- (001) slab of Hf0.5Zr0.5O2 in the polar orthorhombic Pca2_1 phase between the VO2 faces of shorted SrVO3(001) electrodes, 8 cation planes thick, ordered alloy, cubic perovskite SrVO3 strained to fit the film, abrupt single-domain model, polarization counted from cubic fluorite: r2SCAN+rVV10 (remark: the same calculation in HSE06 missed its lab check; the electrode is strained by up to 6.8%; an electrode reconstructed; sensitive to spin) hole barrier (interface that the polarization points toward) 1.72 eV
- (001)-oriented polar orthorhombic HfO2 (space group Pca2_1) between short-circuited boron-terminated TiB2(0001) electrodes, t_FE = 8 cation layers, TiB2 (AlB2 type) strained to the FE, abrupt interfaces, single domain, P referenced to Fm-3m fluorite: RPBE on r2SCAN+rVV10 geometries (remark: the same calculation in HSE06 missed its lab check) hole barrier (interface that the polarization points toward) 1.61 eV
- a shorted capacitor of polar (Pca21) ZrO2 (001) between Pt(111) electrodes, 8 cation planes thick, fcc Pt strained to fit the film, abrupt single-domain model, polarization counted from cubic fluorite: TASK on r2SCAN+rVV10 geometries (remark: the same calculation in HSE06 missed its lab check; the electrode is strained by up to 5.3%; an electrode reconstructed) hole barrier (interface that the polarization points toward) 1.74 eV
- orthorhombic (Pca2_1) HfO2(001) ferroelectric capacitor with Rh(111) electrodes at zero bias, MFM stack with abrupt interfaces, single-domain FE of 8 cation layers, FCC rhodium strained to the FE lattice, P counted from nonpolar cubic fluorite: PBEsol with a finer k-mesh on r2SCAN+rVV10 geometries (remark: the same calculation in HSE06 missed its lab check; the electrode is strained by up to 5.8%) hole barrier (interface that the polarization points toward) 1.62 eV